Crystal & System & Functional & Remark & Common logarithm of the desorption rate coefficient k$_{des}$ in s⁻¹ at 200 °C & Common logarithm of the desorption rate coefficient k$_{des}$ in s⁻¹ at 300 °C & Common logarithm of the desorption rate coefficient k$_{des}$ in s⁻¹ at 400 °C \\
\hline
SiH$_{3}$CH$_{3}$(ads) on TiSi$_{2}$(021) (C49 structure, Si termination, a < c < b) & - & detailed balance with unit sticking on r2SCAN+rVV10//rev-vdW-DF2 & the same calculation in rev-vdW-DF2 missed its lab check on binding energies & 12.5 & 13.0 & 13.2 \\
BH2OH adsorbed on Mo(111) & - & detailed balance with unit sticking on RPBE//rev-vdW-DF2 & the same calculation in rev-vdW-DF2 missed its lab check on binding energies & 4.9 & 7.0 & 8.5 \\
Ru(CH2CHCH2)2(cod) adsorbed on Ru(0001) & cod: 1,5-cyclooctadiene & detailed balance with unit sticking on rev-vdW-DF2 & this method missed its lab check on binding energies & 1.4 & 4.2 & 6.1 \\
MoOBr adsorbed on Si-terminated hexagonal MoSi2(10-11) & - & detailed balance with unit sticking on optB88-vdW//rev-vdW-DF2 & the same calculation in rev-vdW-DF2 missed its lab check on binding energies & -38.6 & -28.6 & -21.5 \\
HCl adsorbed on Si-terminated NbSi2(10-12) & - & detailed balance with unit sticking on r2SCAN+rVV10//rev-vdW-DF2 & the same calculation in rev-vdW-DF2 missed its lab check on binding energies & 11.9 & 12.1 & 12.3 \\
AlH2F adsorbed on Rh(111) & - & detailed balance with unit sticking on optB88-vdW//rev-vdW-DF2 & the same calculation in rev-vdW-DF2 missed its lab check on binding energies; a bond is so stretched that an adsorbate may be little more than its pieces & -19.5 & -13.3 & -9.0 \\
PH$_{3}$ on the Ni/Si-terminated NiSi(010) surface (b < a < c setting) & - & detailed balance with unit sticking on optB88-vdW//rev-vdW-DF2 & the same calculation in rev-vdW-DF2 missed its lab check on binding energies & 6.0 & 7.6 & 8.7 \\
Ir(111) with adsorbed HN(CH$_{3}$)$_{2}$ & - & detailed balance with unit sticking on optB88-vdW//rev-vdW-DF2 & the same calculation in rev-vdW-DF2 missed its lab check on binding energies & 1.6 & 4.3 & 6.2 \\
NO adsorbate on the Al/Co-terminated CoAl(110) facet & - & detailed balance with unit sticking on RPBE//rev-vdW-DF2 & the same calculation in rev-vdW-DF2 missed its lab check on binding energies & -4.8 & -1.1 & 1.4 \\
Ni(Me-amd)2 adsorbed on Al/Ni-terminated NiAl(110) & Me-amd: N,N'-dimethylacetamidinate & detailed balance with unit sticking on rev-vdW-DF2 & this method missed its lab check on binding energies & -13.2 & -7.2 & -3.0 \\